First-principles data

crystal	space group	functional	result
Aurivillius-phase BaBi₂Ta₂O₉	I4/mmm	DFT-r2SCAN	enthalpy of formation -2.6 eV per atom
Na5LiB2P4	P21	r²SCAN+rVV10	net magnetization 0.0 Bohr magnetons per atom
LuAlO₃	R3c	an independent-particle absorption spectrum (r²SCAN, shifted to HSE06's gap)	spread in the absorption edge across light polarizations 0.39 eV; optical absorption coefficient α at 589 nm 0.00 per μm; birefringence at 589 nm 0.038; calculated blueshift of the optical absorption onset from the electronic band gap 0.10 eV
CaMg4Sb2Te2	P-3m1	optB86b-vdW	net magnetization 0.0 Bohr magnetons per atom
CsRe₂P₂	I4/mmm	r²SCAN+rVV10	width of the spectral range with hyperbolic behavior 0.52 eV; C* value in CIELAB colour space 1; CIE 1976 lightness (L*) 69; CIELAB a* 1; CIELAB b* 1; minimum plasma energy over polarizations 1.15 eV
GeWO₄	C2/c	an optimally tuned hybrid (PBE-based)	tuned percentage of short-range HF exchange 22.4 %; Wannier function spread (tuning orbital) 1.20 Å²
ordered Cs₂.₅K₀.₅As	P4/mmm	DFT-HSE06	calculated direct band gap 0.88 eV
Ni3PS4	C2	DFT-r2SCAN	enthalpy of formation -0.3 eV per atom